Computed values

r²SCAN run on (001)-oriented Cs₃AsTe₄ surface in Pnma, No. 62 finished: surface energy = 0.16 J/m²
r²SCAN run on (211)-oriented chalcopyrite cadmium tin diphosphide surface finished: surface energy = 0.73 J/m²
r²SCAN run on L10 CoPt in P4/mmm, (201) surface finished: surface energy = 2.04 J/m²
r2SCAN+rVV10 run on (011̄5)-oriented P₂Te₂S surface in R3̄m, No. 166 (remark: perhaps lowered by a distortion) finished: surface energy = 0.21 J/m²
r²SCAN run on (202̄1)-oriented LuMn₃B₂ surface in P6/mmm, No. 191 finished: surface energy = 2.24 J/m²
r²SCAN run on (010)-oriented HfCoAl₂ surface in Cmcm, No. 63, non-spin-polarized finished: surface energy = 2.14 J/m²
r²SCAN run on Ti2MoC2N in R-3m, (10-17) surface finished: surface energy = 2.39 J/m²
r²SCAN run on (110)-oriented Sr₆Sn₂NF surface in Fm3̄m, No. 225 finished: surface energy = 0.76 J/m²
r²SCAN run on (423̄)-oriented Ga₂AlAs₃ surface in C2, No. 5 finished: surface energy = 0.77 J/m²
r²SCAN run on (101)-oriented ZnCoS₂ surface in P4̄m2, No. 115 (remark: may be polar) finished: surface energy = 1.02 J/m²
r²SCAN run on (100)-oriented Y₃Ga₃Al₂O₁₂ garnet surface (remark: may be polar) finished: surface energy = 1.78 J/m²
r2SCAN+rVV10 run on (001)-oriented Cs₃Au₇ surface in P1̄, No. 2, same orientation, cut at a different position finished: surface energy = 0.65 J/m²
GGA-PBEsol run on (101̄1)-oriented ThPt₄Si surface in P6/mmm, No. 191 finished: surface energy = 1.48 J/m²
r²SCAN run on (111)-oriented MgZr₇O₁₅ surface in P1̄, No. 2 finished: surface energy = 1.07 J/m²
r²SCAN run on (110)-oriented MgAlIrS₄ surface in Imma, No. 74 (remark: may be polar) finished: surface energy = 1.01 J/m²
r²SCAN run on (314̄2)-oriented Fe₃Co₂Ir₃ surface in R3̄m, No. 166 finished: surface energy = 2.58 J/m²
r2SCAN+U run on (201̄)-oriented LuCu₆Ta₇O₂₂ surface in C2, No. 5 (remark: may be polar) finished: surface energy = 0.97 J/m²
r²SCAN run on (211)-oriented ScMnPt₂ surface in P4/mmm, No. 123 finished: surface energy = 1.72 J/m²
r²SCAN run on (401̄)-oriented Zr₅Mo surface in C2/m, No. 12 finished: surface energy = 1.70 J/m²
r2SCAN+rVV10 run on boron monophosphide (BP) in P6₃mc, No. 186, (112̄0) facet finished: surface energy = 2.20 J/m²
r²SCAN run on Sc2InS4 in C2/m, (201) surface finished: surface energy = 0.29 J/m²
r²SCAN run on LiGa2 in P63/mmc, (0001) surface, another cut finished: surface energy = 0.57 J/m²
r2SCAN+rVV10 run on Y8CoAl7W8O48 in P1, (100) surface, no spin (remark: may be polar) finished: surface energy = 1.91 J/m²
r2SCAN+rVV10 run on (010)-oriented Cd₂InAsS₂ surface in Cmc2₁, No. 36 finished: surface energy = 0.55 J/m²